zinc rhodium oxide spinel, neutral Rh on the Zn site, 56-atom cell by DFT-PBE (remark: doubtful) -> maximum site-projected spin moment 1.429 Bohr magnetons
ZrSSe (Cm), atomically thin sheet, 2 layers by r2SCANh (remark: doubtful) -> VBM depth below vacuum 6.67 eV